First-principles data

At the PET-OMat-S (machine-learned potential) level, BaEu4Na [P4/mmm, #123] shows a volume per atom of 46.3 Å3/atom.

According to r²SCAN+D3(BJ)-ATM, Ta3S2 [I4/mmm, #139] has an E_f of -0.79 eV/atom.

At the PBEsol level, ZrTa3Cr8 [P-4m2, #115] shows a C33 of 345.1 GPa, a C44 of 88.96 GPa, a VRH Poisson's ratio of 0.347, a longitudinal wave velocity of the polycrystalline aggregate of 5.786 km s⁻¹, a vt (polycrystal) of 2.800 km s⁻¹ and a θD from elastic constants of 391.5 K.

According to PBEsol, InAlBP3 [Cm, #8] has a shortest Al–neighbor distance in the first coordination shell of 2.339 angstrom and a first-shell Al bond distance (max.) of 2.371 angstrom.

In experiments on GeP (tetragonal high-pressure phase (distorted NaCl), quenched, I4mm), the density is 4.9 g/cm³ (X-ray density). At the rev-vdW-DF2 level, GeP [R-3m, #166] shows a density of 3.963 g/cm³, a nearest-neighbor distance averaged over all atoms of 2.364 angstrom, a unit cell dimension a of 3.653 angstrom, a unit-cell parameter c of 22.54 angstrom and a shortest Ge–X distance (X any atom) of 2.364 angstrom.

According to vdW-DF, TlBiCl6 [P312, #149] (at the lattice parameters of InBiCl6) has a calculated VBM–CBM gap of 1.36 eV.

At the PBEsol level, Sn5STe4 [C2/m, #12] shows a volume per atom of 29.4 Å3/atom.

According to MACE-MPA-0 (machine-learned potential), RuRhGaGe [F-43m, #216] has a bulk modulus K of 215 GPa.

According to WC, MgLa2SiO6 [I4/m, #87] (remark: doubtful: it includes the strain energy of another functional's geometry) has an E_f of -3.34 eV/atom.

According to r²SCAN+rVV10, MoGaO3 [P2_1/m, #11] (remark: not the ground state) has a volume per atom of 12.7 Å3/atom.

According to PBEsol, BeMgSn2As4 [I-4, #82] (remark: without LO-TO splitting) has a highest optical phonon frequency at Γ of 496 cm-1.

According to PBEsol, Ni4Zn3Al [I4/mmm] has an E_f of -0.37 eV/atom.

According to PBEsol, SiGe5O12 [P1] has a volume per atom of 13.4 Å3/atom.

At the r2SCAN level, Hg3Zn4Te7 [I-4m2, #119] (remark: without LO-TO splitting) shows a highest optical phonon frequency at Γ of 186 cm-1.

At the rev-vdW-DF2 level, PtCoNi2Si2 [P4mm, #99] (at the lattice parameters of PtPdNi2Si2) shows a net magnetic moment μ of 0.02 μ_B/atom.

At the HSE06 level, MgAl2SeS2Te [P1, #1] shows a calculated VBM–CBM gap of 3.19 eV.